{"formula": "tetragonal Sr-Rh-Au compound Sr4RhAu", "sg": "P4/mmm, tetragonal", "case": "SL with (m, n) = (1, 1)", "xc": "PBEsol", "volume per atom [Å³/atom]": 33.3}
{"formula": "hexagonal CoMoAs2 (cobalt molybdenum arsenide)", "sg": "P63/mmc, hexagonal", "xc": "rSCAN", "DOS near E_F (about ±0.4 eV) [states/eV per atom]": 0.442}